When Al2 Mn1 (space group #123) is calculated with rSCAN (remark: doubtful: it includes the strain energy of another functional's geometry), the E_f is -0.21 eV/atom.
When Cr6 S1 (space group #162) is calculated with BLYP, the E_f is 0.35 eV/atom.
When Co1 Ir1 W2 (space group #139) is calculated with MACE-MPA-0 (machine-learned potential), the E_f is -0.11 eV/atom.
We ran PBEsol on Ba1 Bi1 Na1 (space group #129) and found that its E_f is -0.77 eV/atom.
When Cu2 Mg1 S4 Si1 (space group #121) is calculated with LDA, the E_f is -0.84 eV/atom.
We ran SCAN+rVV10 on In1 La1 Sn1 Zn1 (space group #47) (remark: doubtful: it includes the strain energy of another functional's geometry) and found that its E_f is -0.51 eV/atom.
We ran vdW-DF on Cu2ZnSiO4 (space group C2/m) and found that its E_f is -1.56 eV/atom.
When ordered Cd0.125Zn0.875O (space group #156) is calculated with r2SCAN+D3(BJ), the E_f is -1.56 eV/atom.
We ran AM05 on Mo2 Sb1 Sn3 (space group #42) (remark: doubtful: it includes the strain energy of another functional's geometry) and found that its E_f is -0.05 eV/atom.
When Ga1 Mg1 Rh1 Zn1 (space group #216) is calculated with PBEsol, the E_f is -0.30 eV/atom.
We ran r2SCAN on Co4 Mo1 Si6 W1 (space group #139) and found that its E_f is -0.13 eV/atom.
When Cs2H2FBr3 (space group Fmm2) is calculated with LDA, the E_f is -1.62 eV/atom.
We ran LDA on N1 Nb1 O2 Sr1 (space group #99) (remark: doubtful: it includes the strain energy of another functional's geometry) and found that its E_f is -2.64 eV/atom.
When C1 F1 N2 Sc1 (space group #63) is calculated with r2SCAN, the E_f is -1.73 eV/atom.
When Pb5Hg2S6Se (space group Imm2) is calculated with r2SCAN, the E_f is -0.37 eV/atom.
When Ag2LiAsTe4 (space group I-4) is calculated with optB88-vdW (remark: doubtful: it includes the strain energy of another functional's geometry), the E_f is -0.11 eV/atom.
When CsAuHgTe2 (space group Cmme) is calculated with r2SCAN, the E_f is -0.57 eV/atom.
We ran PET-OMat-S (machine-learned potential) on Mo1 Ti7 (space group #123) and found that its E_f is 0.04 eV/atom.
We ran PET-MAD-S 1.6 (machine-learned potential) on Nb2 Pd3 Zn6 Zr1 (space group #44) and found that its E_f is -0.30 eV/atom.
We ran MACE-MPA-0 (machine-learned potential) on Ga2 La1 Ni4 Zr1 (space group #187) and found that its E_f is -0.52 eV/atom.
We ran LAK on Ir1 La1 N1 Si1 (space group #129) and found that its E_f is -1.42 eV/atom.
We ran HSE06 on SrCuBi (space group I41md) and found that its E_f is -0.62 eV/atom.
When Cu5 Pt3 (space group #166) is calculated with r2SCAN, the E_f is -0.15 eV/atom.
We ran PBEsol on Ag2 At6 In1 Li3 (space group #157) and found that its E_f is -0.68 eV/atom.